First-principles data

- clean α-Al₂O₃(0001) slab, surface Al atom (bonded to 3 O, and to Cl of the adsorbate; 0.4 Å above the adsorbate-free surface's top heavy atom) beside reacted WOCl4 (split into Cl2OW (on Al and O) and 2 × Cl (on Al)), surface concentration Γ = 0.73 nm⁻²: PBEsol ΔSCF on r2SCAN+rVV10 geometries (remark: its lab check passed, but had no case like this; other products may be lower) Al 2p3/2 core-level shift with respect to the substrate line 0.43 eV